Simulation summary

| Compound | Case | Functional | Remark | Result |
|---|---|---|---|---|
| bare Cu(111) | reaction [C6H5S]* + HfCp(NMe2)3 → NMe2* + [C6H5S]Hf(C5H5)(NMe2)2 (HfCp(NMe2)3 = (cyclopentadienyl)tris(dimethylamido)hafnium) at a full inhibitor layer of benzenethiol (bound by PhSH → C6H5S* + ½ H2; 5.4 per nm²), less one molecule per cell,, 1.48 nm² cell | optB88-vdW//r²SCAN+rVV10 | not checked against measurements; a higher saddle may lie on the way; a surface atom is drawn up, over an unknown barrier; an inhibitor lifts off the surface, over an unknown barrier; from a constrained structure, not a true saddle | transition-state energy (relative to the separated reactants) 0.93 eV; activation barrier (from the adsorbed state) 1.80 eV |
| rutile-phase TiO2 with 1 beryllium substituted for titanium and 1 interstitial beryllium for every 8 formula units | lowest in energy of the arrangements tried, cell shape and volume relaxed, space group P1 | DFT-PBEsol | not checked against measurements; the rutile cell is partly reconstructed | lowest zone-center optical phonon (25-atom cell, no LO-TO splitting) 39 cm-1; highest zone-center optical phonon (25-atom cell, no LO-TO splitting) 882 cm-1 |
| CNH* dissociation to CN* + H* on the (110) face of the γ phase of TiAl, Al-terminated | - | RPBE//rev-vdW-DF2 | - | activation barrier from the adsorbed reactant 0.96 eV |
| HfCl4 on amorphous Si3N4 bearing F and NH at 4.3 and 4.3 per nm², respectively | intact molecule, surface coverage 0.86 nm^-2 | CCSD(T)-corrected RPA+rSE//r²SCAN+rVV10 | not checked against measurements; one small patch, and a learned potential made the glass; the surface is metastable, as it has a lower form | adsorption energy (negative if bound) -0.97 eV |